Simulation summary

Q: What does r²SCAN+rVV10 give for non-crystalline Sn₀.₆₃Al₀.₃₂Zn₀.₀₅O₁.₇₉ (remark: a learned potential made the glass)?
A: The density (d) is 5.713 g/cm3, the Young's modulus E is 144 GPa, the mean coordination of the cations is 5.49, the bond length averaged over all bonds is 1.998 Å and the formation energy is -2.16 eV/atom.